DFT results

Co3In2O8 [C2/m], neutral O vacancy by r2SCAN+U -> total magnetic moment change ΔM upon vacancy formation 0.00 μB
Ga2GeTe [I-42d], neutral Ga vacancy by r2SCAN+rVV10 -> total magnetic moment change ΔM upon vacancy formation 0.00 μB
orthorhombic Sm₂TlTe [Cmcm], neutral Tl vacancy (V_Tl) by r2SCAN+rVV10 (remark: 4f moments left out) -> total magnetic moment change ΔM upon vacancy formation 0.00 μB
orthorhombic Ti₃GeO₈ [C222], neutral O vacancy (V_O) by HSE06 -> total magnetic moment change ΔM upon vacancy formation 0.00 μB
orthorhombic chromium niobate (CrNbO₄) [Pbcn], neutral O vacancy (V_O) by r2SCAN -> total magnetic moment change ΔM upon vacancy formation 0.00 μB
cubic strontium titanate, neutral O vacancy (V_O) by r2SCAN -> total magnetic moment change ΔM upon vacancy formation 0.00 μB
orthorhombic CaPtGe [Pnma], neutral Ca vacancy (V_Ca) by PBEsol -> total magnetic moment change ΔM upon vacancy formation 0.00 μB
orthorhombic BaCd₂O₃ [Pmmn], neutral Cd vacancy (V_Cd) by r2SCAN -> total magnetic moment change ΔM upon vacancy formation 0.48 μB
cubic Gd₃MgN [Pm3̄m], neutral N vacancy (V_N) by r2SCAN+rVV10 -> total magnetic moment change ΔM upon vacancy formation 3.46 μB
Sc5Hf3N8 [R-3m], neutral N vacancy by r2SCAN -> total magnetic moment change ΔM upon vacancy formation 0.00 μB
Co3CdN [Pm-3m], neutral N vacancy by r2SCAN -> total magnetic moment change ΔM upon vacancy formation 1.24 μB
cubic ScZr₆N₈ [Fm3̄m], neutral N vacancy (V_N) by r2SCAN -> total magnetic moment change ΔM upon vacancy formation 0.00 μB
orthorhombic InGaS₃ [Cmc2₁], neutral S vacancy (V_S) by r2SCAN+rVV10 -> total magnetic moment change ΔM upon vacancy formation 0.00 μB
monoclinic Ba₃LaS₄ [P2/c], neutral S vacancy (V_S) by r2SCAN+rVV10 -> total magnetic moment change ΔM upon vacancy formation 0.00 μB
rhombohedral HgIn₄P₄S [R3m], neutral S vacancy (V_S) by r2SCAN+rVV10 -> total magnetic moment change ΔM upon vacancy formation 0.00 μB
HgPt2S3 [P-3m1], neutral Pt vacancy by r2SCAN -> total magnetic moment change ΔM upon vacancy formation 0.00 μB